DFT results

Within MACE-MPA-0 (machine-learned potential), a sheet of WTe2 [Pmn21] (1 layer) (remark: doubtful: it includes the strain energy of another functional's geometry) is found to have a ΔE_f of -0.1 eV/atom.
Within TPSS, Al2As3In4P3 [Cm, #8] is found to have a ΔE_f of -0.3 eV/atom.
Ge4BiSb3Te10 [Pm] was studied in optB88-vdW (remark: doubtful: it includes the strain energy of another functional's geometry), where its ΔE_f equals -0.1 eV/atom.
AlC2Mo3 MAX phase was studied in PET-MAD-S 1.6 (machine-learned potential), where its ΔE_f equals -0.1 eV/atom.
In2AlGaSb4 [Pm] was studied in PBEsol, where its ΔE_f equals -0.1 eV/atom.
An isolated sheet of Se8Ta3V [C2/m, #12] (1L) was studied in r2SCAN (remark: doubtful: it includes the strain energy of another functional's geometry), where its ΔE_f equals -0.9 eV/atom.
Within PET-OMat-S (machine-learned potential), Zn2SSe [P63mc] is found to have a ΔE_f of -0.8 eV/atom.
Within PBE, nickel monosilicide [Pmmn, #59] (remark: doubtful: it includes the strain energy of another functional's geometry) is found to have a ΔE_f of -0.4 eV/atom. As measured, NiSi (Pnma) has a formation enthalpy of -20.6 kcal/mol (298 K).
Ag3NbO4 [C2/c, #15] was studied in PW91, where its ΔE_f equals -1.2 eV/atom.
Within PBE, wurtzite gallium(III) arsenide is found to have a ΔE_f of -0.3 eV/atom. When GaAs (F-43m) is measured, the formation enthalpy is -17 kcal/mol (298 K).
VMoGe4 [P21/m] was studied in PBE (remark: doubtful: it includes the strain energy of another functional's geometry), where its ΔE_f equals -0.1 eV/atom.
Within PET-OMat-S (machine-learned potential), N8Nb7Ti [Pmm2, #25] is found to have a ΔE_f of -1.1 eV/atom.